First-principles data

Calculations on a 4-atom rhodium nucleus on clean θ-TaN(0001) (Ta-terminated) (lowest form found, unreacted with the surface) with r2SCAN+rVV10 (remark: this method missed its lab check; a larger cell may hold a lower, longer shape; the program warned about an electronic state; the slab's magnetism may be an artefact) yield an E_b = [n E_adatom/slab − E_cluster/slab − (n − 1) E_slab]/n of -0.04 eV, a ΔE for detaching one adatom to infinite separation on the surface of -0.06 eV, a per-atom energy with the bulk metal as zero of -0.92 eV, an E_b/n relative to isolated gas-phase atoms (positive = bound) of 6.71 eV and a binding energy relative to separate adsorbed clusters of 2 and 2 atoms (positive if bound) of 0.08 eV.
With GGA-PBEsol, we obtain for a 3-atom Cu cluster on bare C54-TiSi2(001) (lowest form found, including any reaction with the surface) (remark: the same calculation in r2SCAN+rVV10 missed its lab check; may include a change of the surface itself; it reacts with the surface, and a lower structure may well be missing; the thin slab distorts; the surface is metastable, as it has a lower form) an E_b = [n E_adatom/slab − E_cluster/slab − (n − 1) E_slab]/n of -0.07 eV, a per-atom energy with the bulk metal as zero of 0.08 eV and an E_b/n relative to isolated gas-phase atoms (positive = bound) of 3.99 eV.
With GGA-PBEsol, we obtain for Ru_3 on clean InP(110) (lowest form found, including any reaction with the surface) (remark: the same calculation in r2SCAN+rVV10 missed its lab check; an atom lies within the surface; it reacts with the surface, and a lower structure may well be missing) an E_b = [n E_adatom/slab − E_cluster/slab − (n − 1) E_slab]/n of 1.17 eV, a per-atom energy with the bulk metal as zero of 0.92 eV and an E_b/n relative to isolated gas-phase atoms (positive = bound) of 6.84 eV.
Calculations on Bi2/Ru(0001) (lowest form found, unreacted with the surface) with GGA-PBEsol (remark: the same calculation in r2SCAN+rVV10 missed its lab check) yield an E_b = [n E_adatom/slab − E_cluster/slab − (n − 1) E_slab]/n of 0.06 eV, a ΔE for detaching one adatom to infinite separation on the surface of 0.11 eV and an E_b/n relative to isolated gas-phase atoms (positive = bound) of 4.63 eV.